Calculated properties

[GGA-PBEsol] copper(I) dicyanamide (CuC2N3) in Pnma, (001) plane strained biaxially by +2%, remaining dimensions unchanged (remark: doubtful): effective mass of electrons = 0.59 mₑ
[r²SCAN] TiSn3S7Se in R3m, uniaxial strain ε = +1% along [0001]: effective mass of electrons = 0.57 mₑ
[GGA-PBEsol] CsMg3CdSb3 in Pmm2: effective mass of electrons = 0.22 mₑ
[HSE] KCdInCl6 in P312, lattice parameters set to RbCdInCl6 values: effective mass of electrons = 0.58 mₑ
[GGA-PBEsol] α′-gallium(III) sulfide in Cc, under +1.12% shear between [001] and [010]: effective mass of electrons = 0.22 mₑ
[GGA-PBEsol] Pb3ZrTiSnO9 in Cm, (010) biaxial strain, ε = -1.5%: effective mass of electrons = 0.36 mₑ
[TASK] Ga2Al4P3Sb3 in P-4m2, (001) biaxial strain, ε = -3.6%: effective mass of electrons = 0.27 mₑ
[GGA-PBEsol] In2SnF6 in C2/m: effective mass of electrons = 0.52 mₑ
[r2SCAN+D3(BJ)] CClN in P4/nmm: effective mass of electrons = 0.82 mₑ
[rVV10] xenon (Xe) in P6_3/mmc, under 3 GPa pressure: effective mass of electrons = 0.29 mₑ
[rVV10] Si4H8N2S2 in C2/c, (100) biaxial strain, ε = -3%: effective mass of electrons = 1.46 mₑ
[r²SCAN] ordered Ga0.8Al0.2P0.6As0.4 in Imm2 (remark: doubtful): effective mass of electrons = 0.33 mₑ
[GGA-PBEsol] ordered Cs0.5K0.5NaTe in I-4m2: effective mass of electrons = 0.22 mₑ
[mBJ] ordered Sn0.5Ge0.5Si2N4 in Pm, +1% strain along the [100] axis, no transverse cell relaxation: effective mass of electrons = 0.50 mₑ
[GGA-PBEsol] brannerite-type ZnV2O6 in C2/m, +2% uniaxial strain along [001], other dimensions held (remark: doubtful): effective mass of electrons = 1.71 mₑ
[GGA-PBEsol] In2Al3As3Sb2 in Imm2, +0.5% biaxial strain in the (001) plane: effective mass of electrons = 0.04 mₑ